Simulation summary

| formula | space group | system | theory | remark | result |
|---|---|---|---|---|---|
| ordered Zn0.5Cd0.5CN2 | R-3m | superlattice, 1/1 stacking | DFT (r2SCAN) | - | density 4.483 g/cc; ⟨d_NN⟩ 1.492 Å; length of lattice vector a 3.390 Å; c 28.78 Å; mean nearest-neighbour (NN) distance of cadmium for a coordination number of 6 2.336 Å; mean nearest-neighbour (NN) distance of zinc for a coordination number of 6 2.227 Å |
| ordered Hg0.75Zn0.25S0.5Te0.5 | P3m1 | - | DFT (r2SCAN) | - | length of lattice vector a 4.336 Å; c 14.26 Å; density 7.059 g/cc; ⟨d_NN⟩ 2.554 Å; mean nearest-neighbour (NN) distance of sulfur for a coordination number of 4 2.583 Å |
| TaTiSi2 | Pmc21 | superlattice, 2/2 stacking | hybrid DFT (HSE06) | doubtful: it includes the strain energy of another functional's geometry | formation enthalpy -0.7 eV per atom |
| LaRuIrAsSi | P4mm | 1 + 1 superlattice | PBEsol+DMFT | - | largest long-lived d-shell local moment in the paramagnetic state 0.041 μB; largest instantaneous d-shell moment m_inst 1.444 μB; quasiparticle mass enhancement 1.045 |
| Hg2BiSbAs2 | Pm | superlattice, 1/1 stacking | DFT (r2SCAN) | - | density of states N(E) averaged over approximately E_F ± 0.4 eV 0.287 states/eV per atom |
| W2HfVS8 | Pma2 | superlattice, 2/2 stacking | rev-vdW-DF2 | - | formation enthalpy -1.0 eV per atom |
| CuInSeS | Pmm2 | superlattice, 1/1 stacking | PBEsol+D3(BJ) | - | bulk elastic modulus 76 GPa |
| BaMg2Pt | Cmcm | - | DFT (PBEsol) | - | volume per atom 26 A^3/atom |